formula  symmetry  theory  result
V5Al3N  P63/mcm  r²SCAN  net magnetic moment μ 0.0 Bohr magnetons per atom
trigonal LiCoS₂  P-3m1  r²SCAN  volume 14 A^3/atom
Y2Ni9Ga  Cmmm  r²SCAN  site magnetic moment (max.) 0.45 μ_B; spontaneous magnetization 0.14 T; Fermi-level spin polarization magnitude 46 %; energy of the lowest non-ferromagnetic order relative to the ferromagnetic state 5 meV per magnetic atom
monoclinic NaCrPO₄  C2/c  r²SCAN+U+rVV10  calculated E_g 2.6 eV